With DFT-HSE06, we obtain for the (100) facet of strontium copper chromium arsenide SrCuCrAs$_{2}$ [I$\bar{4}$m2] (t$_{film}$ = 8.0 Å) (remark: doubtful: it includes the strain energy of another functional's geometry) a surface energy per unit area of 0.66 J/m^2. Calculations on the intermetallic CrIr$_{5}$(10$\bar{1}$0) surface [P$\bar{6}$2m] (t$_{film}$ = 16.2 Å) with DFT-PBEsol yield a surface energy per unit area of 3.74 J/m^2. With r2SCAN+SOC, we obtain for the intermetallic Mo$_{2}$Rh$_{2}$Pt$_{5}$(100) surface [C2/m] (t$_{film}$ = 4.1 Å) (remark: doubtful: it includes the strain energy of another functional's geometry) a surface energy per unit area of 2.37 J/m^2. Calculations on the (001) facet of titanium niobium silicide TiNb$_{2}$Si$_{6}$ [C222] (t$_{film}$ = 13.1 Å) with r2SCAN+SOC yield a surface energy per unit area of 2.36 J/m^2. With MACE-MPA-0 (machine-learned potential), we obtain for the intermetallic MnFe$_{7}$(100) surface [I4/mmm] (t$_{film}$ = 3.9 Å) a surface energy per unit area of 2.29 J/m^2. With DFT-r2SCAN, we obtain for the intermetallic MgPt$_{2}$Al(110) surface [P4/mmm] (t$_{film}$ = 4.1 Å) a surface energy per unit area of 1.63 J/m^2. Calculations on the Pb$_{3}$SSe$_{2}$(11$\bar{2}$0) surface [P$\bar{3}$m1] (t$_{film}$ = 6.4 Å) with optB86b-vdW (remark: doubtful: it includes the strain energy of another functional's geometry) yield a surface energy per unit area of 0.73 J/m^2. Calculations on the intermetallic Ti$_{2}$CoIn(100) surface [C2/m] (t$_{film}$ = 18.5 Å) with PET-OMat-S (machine-learned potential) yield a surface energy per unit area of 1.49 J/m^2. Calculations on the ZrTi$_{2}$GeO$_{8}$(010) surface [Cmm2] (t$_{film}$ = 9.9 Å) with r2SCAN+rVV10 yield a surface energy per unit area of 1.25 J/m^2. With r2SCAN+SOC, we obtain for the Y$_{3}$As$_{2}$Bi(10$\bar{1}$0) surface [P$\bar{3}$m1] (t$_{film}$ = 3.6 Å) (remark: doubtful: it includes the strain energy of another functional's geometry) a surface energy per unit area of 1.42 J/m^2. With MACE-MPA-0 (machine-learned potential), we obtain for the intermetallic CaNiIn$_{2}$(001) surface [Cmcm] (t$_{film}$ = 15.0 Å) a surface energy per unit area of 0.93 J/m^2. With r2SCAN+SOC, we obtain for the intermetallic La$_{2}$Rh$_{2}$Pd(100) surface [P4/mbm] (t$_{film}$ = 3.7 Å) (remark: doubtful: it includes the strain energy of another functional's geometry) a surface energy per unit area of 1.07 J/m^2. With DFT-HSE06, we obtain for the (110) facet of strontium calcium indium nitride Sr$_{2}$Ca$_{2}$In$_{2}$N [I4$_{1}$/amd] (t$_{film}$ = 9.1 Å) (remark: doubtful: it includes the strain energy of another functional's geometry) a surface energy per unit area of 0.76 J/m^2. With DFT-r2SCAN, we obtain for the (110) facet of iridium cobalt germanide IrCoGe$_{2}$ [Fm$\bar{3}$m] (t$_{film}$ = 4.2 Å) a surface energy per unit area of 0.87 J/m^2. Calculations on the (001) facet of scandium ruthenium germanide Sc$_{6}$Ru$_{5}$Ge [Immm] (t$_{film}$ = 6.7 Å) with DFT-HSE06 (remark: doubtful: it includes the strain energy of another functional's geometry) yield a surface energy per unit area of 2.38 J/m^2. Calculations on the (001) facet of barium tin oxide BaSn$_{2}$O$_{3}$ [Imma] (t$_{film}$ = 15.4 Å) with LAK (remark: doubtful: it includes the strain energy of another functional's geometry) yield a surface energy per unit area of 0.27 J/m^2. Calculations on the intermetallic Zr$_{4}$PtZn(100) surface [C2/m] (t$_{film}$ = 5.4 Å) with DFT-r2SCAN (remark: doubtful: it includes the strain energy of another functional's geometry) yield a surface energy per unit area of 2.14 J/m^2. Calculations on the intermetallic Ta$_{2}$Mn(001) surface [I4/mmm] (t$_{film}$ = 19.3 Å) with DFT-HSE06 (remark: doubtful: it includes the strain energy of another functional's geometry) yield a surface energy per unit area of 3.41 J/m^2. With SevenNet-0 (machine-learned potential), we obtain for the (110) surface of AlNbO4 [C2/c] (8.6 Å film) a surface energy per unit area of 1.09 J/m^2. With r2SCAN+SOC, we obtain for the (110) surface of NbRhAu [I4mm] (4.7 Å film) a surface energy per unit area of 1.59 J/m^2. Calculations on the baryte-type cesium permanganate(001) surface (t$_{film}$ = 7.9 Å) with SG4 (remark: doubtful: it includes the strain energy of another functional's geometry) yield a surface energy per unit area of 0.06 J/m^2. With optB88-vdW, we obtain for the (001) surface of TiNb2 [I4/mmm] (9.6 Å film) (remark: doubtful: it includes the strain energy of another functional's geometry) a surface energy per unit area of 2.54 J/m^2. With MS-PBEl, we obtain for the (110) facet of lanthanum rhodium phosphide LaRhP [I4$_{1}$md] (t$_{film}$ = 4.3 Å) (remark: doubtful: it includes the strain energy of another functional's geometry) a surface energy per unit area of 1.04 J/m^2. With DFT-PBEsol, we obtain for the (11-20) surface of Zr2InN [R-3m] (4.9 Å film) a surface energy per unit area of 1.77 J/m^2.